hexagonal TaP in No. 189 by PET-MAD-S 1.6 (machine-learned potential) => elastic stiffness c44 89.91 GPa, Voigt-Reuss-Hill Poisson ratio ν_VRH 0.340, longitudinal sound speed in the polycrystalline material 4.645 km s⁻¹, transverse elastic wave velocity in the polycrystal 2.289 km s⁻¹, Debye temperature derived from elastic moduli 292.1 K